## a-GaZnO (Ga:Zn = 1:1), Zn atom (neighbours O at 1.92, 1.95, 2.02 and 2.11 Å; nearest metal Ga at 2.83 Å; 3.29 Å from the defect) at an O vacancy (charge +2; the missing O was bonded to 3 Ga; nearest metals Ga at 1.8 Å, Ga at 1.8 Å, Ga at 2.3 Å, Zn at 3.3 Å and Zn at 3.4 Å)
LAK ΔSCF on r2SCAN geometries results
remark: not checked against measurements; a learned potential made the glass; includes a lasting rearrangement of the glass; without the cell's charged background, about 0.2 eV higher per unit of positive charge
core-electron binding energy shift ΔCEBE of Zn 2p from the Zn mean in the defect-free film: 0.52 eV

## a-GaZnO (Ga:Zn = 1:2), Zn atom (neighbours O at 1.86, 1.99 and 2.07 Å; H at 1.67 Å; nearest metal Zn at 2.56 Å; 1.67 Å from the defect) at an O vacancy holding two H (charge 0; as two H on metals; the missing O was bonded to 1 Ga and 3 Zn; nearest metals Zn at 2.0 Å, Ga at 2.2 Å, Zn at 2.3 Å, Zn at 2.3 Å and Ga at 3.3 Å)
HSE06 ΔSCF on r2SCAN geometries results
remark: not checked against measurements; a learned potential made the glass
core-electron binding energy shift ΔCEBE of Zn 2p from the Zn mean in the defect-free film: 0.44 eV

## amorphous Ga-Zn oxide (Ga:Zn = 1:5), nearest metal to an H on metal at an O vacancy holding one H (charge -1; with two electrons trapped on metals)
r2SCAN ΔSCF results
remark: not checked against measurements; a learned potential made the glass; without the cell's charged background, about 0.2 eV higher per unit of positive charge; some sites may ionize in a larger cell; some sites aren't minima in HSE06; most sites are probably less stable than at charge +1
average Zn 2p binding energy shift for 19 sites occupied by Zn, with respect to the Zn average in the defect-free film: 0.09 eV
Zn 2p binding energy minus its mean value in the defect-free film (minimum over 19 Zn sites): -0.41 eV
highest zinc 2p binding-energy shift among the 19 sites occupied by zinc, with that element's mean in the defect-free film taken as zero: 0.46 eV
Zn 2p core-level binding energy shift relative to the Zn average in the defect-free film, averaged over the 4 sites bonded to 2 O and 1 H: 0.25 eV
Zn 2p core-level binding energy shift relative to the Zn average in the defect-free film, averaged over the 14 sites bonded to 3 O and 1 H: 0.06 eV

## amorphous In-Ga-Zn oxide (In:Ga:Zn = 3:1:2), Zn atom (neighbours O at 1.91, 1.91, 2.09 and 2.21 Å; nearest metal Ga at 3.12 Å; 2.15 Å from the defect) at an O vacancy (charge +2; the missing O was bonded to 2 In and 1 Zn; nearest metals Zn at 2.2 Å, In at 2.3 Å, In at 2.4 Å, Zn at 2.7 Å and In at 3.0 Å)
r2SCAN ΔSCF results
remark: not checked against measurements; a learned potential made the glass; includes a lasting rearrangement of the glass; without the cell's charged background, about 0.2 eV higher per unit of positive charge
core-electron binding energy shift ΔCEBE of Zn 2p from the Zn mean in the defect-free film: 0.16 eV

## a-InZnO (In:Zn = 1:2), Zn atom (with a share of the trapped electrons; neighbours O at 1.89, 2.05 and 2.07 Å; nearest metal In at 2.46 Å; 3.06 Å from the defect) at an O vacancy holding one H (charge -1; as H on metal; the missing O was bonded to 3 Zn; nearest metals Zn at 1.7 Å, Zn at 1.7 Å, Zn at 2.8 Å, Zn at 3.1 Å and In at 3.1 Å)
HSE06 ΔSCF on r2SCAN geometries results
remark: not checked against measurements; a learned potential made the glass; it may ionize in a larger cell; metals trap two of the electrons, and in HSE06 such forms are almost never as stable as charge +1; includes a lasting rearrangement of the glass; without the cell's charged background, about 0.2 eV higher per unit of positive charge
core-electron binding energy shift ΔCEBE of Zn 2p from the Zn mean in the defect-free film: -0.47 eV

## GaAs, Zn–Sn complex (Zn_{Ga}–Sn_{Ga}), charge 0, atom: Zn with 4 As at 2.43 to 2.45 Å, part of the defect
r2SCAN ΔSCF results
remark: such values missed their lab check, which had only other elements; one k-point can split like atoms by about 0.3 eV
ΔEB(Zn 2p) relative to Zn_Ga (q = -1): 0.28 eV
initial-state Zn 2p binding-energy shift with respect to the Zn_Ga defect with charge -1: 0.30 eV
Zn 2p XPS shift due to final-state effects (referenced to zinc substituting for gallium in the -1 charge state): -0.02 eV

## a-InZnO (In:Zn = 2:1), Zn atom (neighbours O at 2.11, 2.11, 2.16 and 2.37 Å; H at 1.59 Å; nearest metal Zn at 2.75 Å; 1.59 Å from the defect) at interstitial H (charge -1; as H on metal; nearest metals Zn at 1.6 Å, Zn at 2.2 Å, Zn at 2.7 Å, In at 2.8 Å and Zn at 3.0 Å)
HSE06 ΔSCF on r2SCAN geometries results
remark: not checked against measurements; a learned potential made the glass; usually not the lowest form at this charge; includes a lasting rearrangement of the glass; without the cell's charged background, about 0.2 eV higher per unit of positive charge
core-electron binding energy shift ΔCEBE of Zn 2p from the Zn mean in the defect-free film: 0.44 eV

## In-Ga-Zn oxide (amorphous, 5:1:6 metal atomic ratio), Zn atom (neighbours O at 1.89, 1.94, 2.02 and 2.08 Å; nearest metal In at 2.90 Å), defect-free, quenched sample 6
LAK ΔSCF on r2SCAN geometries results
remark: not checked against measurements; a learned potential made the glass
core-electron binding energy shift ΔCEBE of Zn 2p from the Zn mean in the defect-free film: 0.14 eV

## In-Ga-Zn oxide (amorphous, 5:1:3 metal atomic ratio), Zn atom (neighbours O at 1.99, 2.01, 2.08, 2.11 and 2.20 Å; nearest metal Zn at 2.86 Å), defect-free, quenched sample 5
HSE06 ΔSCF on r2SCAN geometries results
remark: not checked against measurements; a learned potential made the glass
core-electron binding energy shift ΔCEBE of Zn 2p from the Zn mean in the defect-free film: -0.15 eV

## a-InZnO (In:Zn = 1:5), Zn atom (neighbours O at 1.91, 1.96 and 2.13 Å; H at 1.79 Å; nearest metal Zn at 2.67 Å; 1.79 Å from the defect) at an O vacancy holding one H (charge -1; as H on metal; the missing O was bonded to 1 In and 3 Zn; nearest metals Zn at 1.8 Å, Zn at 2.0 Å, Zn at 2.2 Å, In at 2.7 Å and Zn at 3.0 Å)
HSE06 ΔSCF on r2SCAN geometries results
remark: not checked against measurements; a learned potential made the glass; it may ionize in a larger cell; metals trap two of the electrons, and in HSE06 such forms are almost never as stable as charge +1; includes a lasting rearrangement of the glass; without the cell's charged background, about 0.2 eV higher per unit of positive charge
core-electron binding energy shift ΔCEBE of Zn 2p from the Zn mean in the defect-free film: 0.53 eV

## Al₂O₃ on InGaZn₄O₇ (both amorphous), Zn atom (bonded to 4 O at 1.88 to 2.13 Å; 3.4 Å from the defect's centre; 4.0 Å into the amorphous InGaZn4O7 from the interface) at N on O's site with added H (charge +5; spin moment 1 μB; 6.7 Å into the amorphous InGaZn4O7 from the interface) in a stack
r2SCAN ΔSCF on HSE06 geometries results
remark: atoms' shifts narrowly missed their lab check; one small model of the interface; the mean of any spin-split line; includes a wider rearrangement of the stack; an unsure alignment; atoms move off their sites
Zn 2p CLS vs. the same atom with the defect absent: 1.48 eV

## amorphous HfO2 on amorphous InGaZn4O7, Zn atom (bonded to 3 O at 1.94 to 2.10 Å and 1 Zn at 2.61 Å; 1.7 Å from the defect's centre; 2.6 Å into the amorphous InGaZn4O7 from the interface) at an O vacancy (charge 0; 2.7 Å into the amorphous InGaZn4O7 from the interface) in a stack
HSE06 ΔSCF results
remark: atoms' shifts narrowly missed their lab check; one small model of the interface
ΔBE(Zn 2p) vs. the interior mean of defect-free amorphous InGaZn₄O₇: -0.11 eV

## a-InZnO (In:Zn = 1:3), Zn atom (neighbours O at 1.94, 1.98 and 1.99 Å; H at 1.64 Å; nearest metal Zn at 2.80 Å; 1.64 Å from the defect) at an O vacancy holding one H (charge -1; as H on metal; the missing O was bonded to 1 In and 3 Zn; nearest metals Zn at 1.9 Å, Zn at 2.0 Å, Zn at 2.1 Å, In at 2.2 Å and Zn at 3.1 Å)
r2SCAN ΔSCF results
remark: not checked against measurements; a learned potential made the glass; it may ionize in a larger cell; metals trap two of the electrons, and in HSE06 such forms are almost never as stable as charge +1; without the cell's charged background, about 0.2 eV higher per unit of positive charge
core-electron binding energy shift ΔCEBE of Zn 2p from the Zn mean in the defect-free film: 0.05 eV

## amorphous In-Ga-Zn oxide (In:Ga:Zn = 2:1:3), Zn atom (neighbours O at 1.88, 2.00 and 2.08 Å; H at 1.62 Å; nearest metal In at 2.82 Å; 1.62 Å from the defect) at interstitial H (charge -1; as H on metal; nearest metals Zn at 1.6 Å, In at 1.9 Å, Zn at 2.4 Å, Zn at 2.5 Å and Ga at 2.9 Å)
HSE06 ΔSCF on r2SCAN geometries results
remark: not checked against measurements; a learned potential made the glass; usually not the lowest form at this charge; without the cell's charged background, about 0.2 eV higher per unit of positive charge
core-electron binding energy shift ΔCEBE of Zn 2p from the Zn mean in the defect-free film: 0.38 eV

## In-Ga-Zn oxide (amorphous, 10:1:1 metal atomic ratio), Zn atom (neighbours O at 1.92, 2.04 and 2.07 Å; H at 1.65 Å; nearest metal Zn at 3.22 Å; 1.65 Å from the defect) at an O vacancy holding one H (charge -1; as H on metal; the missing O was bonded to 3 In and 1 Zn; nearest metals In at 2.1 Å, In at 2.1 Å, Zn at 2.2 Å, In at 2.6 Å and Zn at 3.7 Å)
r2SCAN ΔSCF results
remark: not checked against measurements; a learned potential made the glass; it may ionize in a larger cell; metals trap two of the electrons, and in HSE06 such forms are almost never as stable as charge +1; without the cell's charged background, about 0.2 eV higher per unit of positive charge
core-electron binding energy shift ΔCEBE of Zn 2p from the Zn mean in the defect-free film: 0.11 eV

## In-Ga-Zn oxide (amorphous, 3:1:1 metal atomic ratio), Zn atom (neighbours O at 1.84, 1.93, 1.94 and 2.10 Å; nearest metal Ga at 2.89 Å; 2.39 Å from the defect) at an O vacancy (charge +2; the missing O was bonded to 1 In, 1 Ga and 1 Zn; nearest metals In at 2.1 Å, Ga at 2.1 Å, Zn at 2.4 Å, In at 3.2 Å and Ga at 3.3 Å)
HSE06 ΔSCF on r2SCAN geometries results
remark: not checked against measurements; a learned potential made the glass; without the cell's charged background, about 0.2 eV higher per unit of positive charge
core-electron binding energy shift ΔCEBE of Zn 2p from the Zn mean in the defect-free film: 0.13 eV

## ZnSe, interstitial H, charge -1, atom: Zn with 1 H at 1.75 Å, 4 Se at 2.46 to 2.90 Å and 1 Zn at 2.95 Å, 1.8 Å from the defect
PBEsol ΔSCF on r2SCAN geometries results
remark: such values missed their lab check, which had only other elements
Zn 2p core-electron binding energy shift (ΔCEBE) relative to the pristine lattice: -0.71 eV

## amorphous In-Ga-Zn oxide (In:Ga:Zn = 1:1:2), Zn atom (neighbours O at 1.97, 1.99 and 2.00 Å; H at 1.58 Å; nearest metal Zn at 2.91 Å; 1.58 Å from the defect) at an O vacancy holding one H (charge -1; as H on metal; the missing O was bonded to 1 In, 1 Ga and 2 Zn; nearest metals In at 1.7 Å, Zn at 2.1 Å, Zn at 2.2 Å, Ga at 2.6 Å and Ga at 3.5 Å)
HSE06 ΔSCF on r2SCAN geometries results
remark: not checked against measurements; a learned potential made the glass; metals trap two of the electrons, and in HSE06 such forms are almost never as stable as charge +1; without the cell's charged background, about 0.2 eV higher per unit of positive charge
core-electron binding energy shift ΔCEBE of Zn 2p from the Zn mean in the defect-free film: 0.35 eV

## a-InGaZnO₄ cooled at a rate of 270 × 10¹² K/s, Zn atom (with a share of the trapped electrons; neighbours O at 1.91, 1.94 and 2.07 Å; nearest metal In at 2.66 Å; 1.99 Å from the defect) at an O vacancy with one H 3.5 Å away (charge -1; as H on metal; the missing O was bonded to 1 In and 3 Zn; the metals nearest to the vacant site are In at 1.6 Å, In at 1.8 Å, Zn at 2.0 Å, Zn at 3.6 Å and In at 3.9 Å)
r2SCAN ΔSCF results
remark: not checked against measurements; a learned potential made the glass; metals trap two of the electrons, and in HSE06 such forms are almost never as stable as charge +1; includes a lasting rearrangement of the glass; without the cell's charged background, about 0.2 eV higher per unit of positive charge
core-electron binding energy shift ΔCEBE of Zn 2p from the Zn mean in the defect-free film: 0.54 eV

## In-Ga-Zn oxide (amorphous, 1:1:4 metal atomic ratio), Zn atom (neighbours O at 1.90, 1.95, 2.04 and 2.09 Å; nearest metal Zn at 2.98 Å), defect-free, quenched sample 6
HSE06 ΔSCF on r2SCAN geometries results
remark: not checked against measurements; a learned potential made the glass
core-electron binding energy shift ΔCEBE of Zn 2p from the Zn mean in the defect-free film: 0.14 eV

## In-Ga-Zn oxide (amorphous, 3:2:1 metal atomic ratio), Zn atom (neighbours O at 1.93, 1.95, 2.00 and 2.02 Å; nearest metal Ga at 3.14 Å), defect-free, quenched sample 7
LAK ΔSCF on r2SCAN geometries results
remark: not checked against measurements; a learned potential made the glass
core-electron binding energy shift ΔCEBE of Zn 2p from the Zn mean in the defect-free film: 0.31 eV

## amorphous In-Ga-Zn oxide (In:Ga:Zn = 2:1:2), Zn atom (neighbours O at 1.93, 1.94 and 1.97 Å; H at 1.63 Å; nearest metal Zn at 3.06 Å; 1.63 Å from the defect) at interstitial H (charge -1; as H on metal; nearest metals Zn at 1.6 Å, In at 1.9 Å, Ga at 3.4 Å, Zn at 3.5 Å and Zn at 3.5 Å)
HSE06 ΔSCF on r2SCAN geometries results
remark: not checked against measurements; a learned potential made the glass; usually not the lowest form at this charge; without the cell's charged background, about 0.2 eV higher per unit of positive charge
core-electron binding energy shift ΔCEBE of Zn 2p from the Zn mean in the defect-free film: 0.28 eV

## In-Ga-Zn oxide (amorphous, 1:2:1 metal atomic ratio), Zn atom (neighbours O at 1.98, 2.01, 2.06, 2.08 and 2.16 Å; nearest metal Zn at 2.99 Å), defect-free, quenched sample 5
r2SCAN ΔSCF results
remark: not checked against measurements; a learned potential made the glass
core-electron binding energy shift ΔCEBE of Zn 2p from the Zn mean in the defect-free film: -0.43 eV

## a-GaZnO (Ga:Zn = 2:1), Zn atom (with a share of the trapped electrons; neighbours O at 1.95, 1.96 and 2.04 Å; nearest metal Ga at 2.33 Å; 3.9 Å from the defect) at interstitial H (charge -1; as a hydroxyl; nearest metals Zn at 2.3 Å, Ga at 2.4 Å, Zn at 2.9 Å, Ga at 2.9 Å and Ga at 3.1 Å)
r2SCAN ΔSCF results
remark: not checked against measurements; a learned potential made the glass; metals trap two of the electrons; includes a lasting rearrangement of the glass; without the cell's charged background, about 0.2 eV higher per unit of positive charge
core-electron binding energy shift ΔCEBE of Zn 2p from the Zn mean in the defect-free film: -0.75 eV